DFT results

ordered ScCd<sub>0.25</sub>Zn<sub>0.75</sub> [P4/mmm] was studied in Meep, on r2SCAN, where its extinction ratio of the wire grid at 193 nm equals 16.1 dB and its pass-axis transmittance of the wire grid at 193 nm equals 36 %.
Zn2CoTa2O8 [C2/c] was studied in Boltzmann equation in r2SCAN (remark: without scattering by spins), where its ratio of maximum to minimum directional lattice thermal conductivity at 300 K from the Boltzmann transport equation with the r2SCAN functional equals 1.58, its lattice thermal conductivity along the least conductive direction at 300 K (BTE, r2SCAN) equals 3.25 W/m-K and its κ<sub>l</sub>,avg (300 K, phonon BTE, r2SCAN) equals 3.94 W/m-K.